{"compound": "Zr₂Pt₂GaAl", "space_group": "#187", "system": "Hg at the Ga position, 1-in-6 replacement", "method": "HSE06", "average DOS within approximately ±0.4 eV of the Fermi level [states/eV per atom]": 0.521}
{"compound": "Ta3V3CrGa", "space_group": "R3", "method": "AM05", "average DOS within approximately ±0.4 eV of the Fermi level [states/eV per atom]": 1.032}
{"compound": "Ti₂CrIr", "space_group": "#123", "system": "neutral Ti antisite on the Ir site, cell size N_atoms = 32", "method": "r2SCAN", "remark": "doubtful: the average over energy may be far from the value at the Fermi level itself, and can even change the other way", "average DOS within approximately ±0.4 eV of the Fermi level [states/eV per atom]": 0.948}
{"compound": "Ta₃NbV", "space_group": "#12", "method": "WC", "average DOS within approximately ±0.4 eV of the Fermi level [states/eV per atom]": 1.409}
{"compound": "SrPd₄Al₈", "space_group": "#12", "system": "neutral Al monovacancy (10-fold site), cell size N_atoms = 26", "method": "mBEEF", "average DOS within approximately ±0.4 eV of the Fermi level [states/eV per atom]": 0.341}
{"compound": "Hf2MnCo3", "space_group": "R-3m", "system": "Ru substituting for Co, 1 in 12", "method": "HSE06", "average DOS within approximately ±0.4 eV of the Fermi level [states/eV per atom]": 0.413, "spin polarisation in the vicinity of the Fermi level [%]": -4.20, "max. atomic spin moment ms [μ_B]": 3.482}
{"compound": "rock-salt nickel oxide", "system": "Br at the O position, 1-in-16 replacement", "method": "PBEsol", "remark": "not the ground state; doubtful: the moment doesn't fit the electron count, so bands are partly filled on this k-mesh", "average DOS within approximately ±0.4 eV of the Fermi level [states/eV per atom]": 0.598, "spin polarisation in the vicinity of the Fermi level [%]": -18.61, "M_tot per cell [μ_B]": 7.875, "max. atomic spin moment ms [μ_B]": 1.327}
{"compound": "Sr₃TaTi₂O₉", "space_group": "#164", "method": "HISS+SOC", "average DOS within approximately ±0.4 eV of the Fermi level [states/eV per atom]": 0.180}